## Sc7SbSe5 in Cmcm
r2SCAN+rVV10 results
bulk modulus: 87 GPa

## PtSnSe in P2_13, (100) facet
DFT (r2SCAN) results
valence band maximum below the vacuum level: 5.2 eV

## Hf2NbSi2 in P4/mbm, (111) surface
DFT (r2SCAN) results
E_surf: 2.4 J m-2

## Zr7N8 in P-1, F interstitial
DFT (r2SCAN) results
binding energy (BE) of one additional F atom: 1.78 eV
relaxation volume Ω_rel of an interstitial fluorine atom: 7.9 Å³
net spin moment change of the simulation cell after inserting one fluorine atom: 0.00 μ_B

## LuO2H in R-3m
hybrid DFT (HSE06) results
enthalpy of formation: -2.6 eV per atom

## Cs2Mo9Te10 in R-3
DFT (r2SCAN) results
density: 6.43 g/cm3
energy relative to competing phases: -1 meV atom⁻¹
cohesive energy of the solid: 4.09 eV per atom
N(E_F): 0.21 per eV per atom

## MnNi3Ga in Cmmm
DFT (r2SCAN) results
⟨γ⟩_Wulff: 1.904 J m-2
flatness of the equilibrium crystal habit: 1.05
Wulff shape elongation: 1.02
particle sphericity from the Wulff construction: 0.92
ΔE_f (5 nm particle): -0.129 eV per atom

## YNiAl in P-62m
DFT (r2SCAN) results
bulk modulus: 99 GPa

## CaCdW2O8 in I-4
DFT (r2SCAN) results
magnetization M: 0.0 μB per atom

## Ca4Ni3(CN)2C in C2/m
DFT (r2SCAN) results
enthalpy of formation: -0.5 eV per atom

## MnPd4 in Cmmm
DFT (r2SCAN) results
shear modulus: 61 GPa
elastic modulus: 163 GPa

## Pb5HfTi4O15 in Cm
DFT (r2SCAN) results
shear modulus: 45 GPa
elastic modulus: 115 GPa

## ordered Ta0.5Nb0.5S2 in Pm
r2SCAN+rVV10 results
theoretical smallest direct gap: 0.31 eV

## alpha-AgGaO2 in R-3m
DFT (r2SCAN) results
ΔE for the lowest-energy site swap of two unlike atoms: 5.32 eV

## SrCu2GeS4 in I-42m
hybrid DFT (HSE06) results
theoretical bandgap energy: 2.0 eV
experiment: SrCu2GeS4 (trigonal): band gap = 2.8 eV

## Sr2HfO4 in P42/ncm
r2SCAN for the defects, against the other code's G0W0 band edges results
p-type limit of E_F − E_V(G0W0): 1.51 eV
n-type doping limit below the G0W0 CBM: 0.19 eV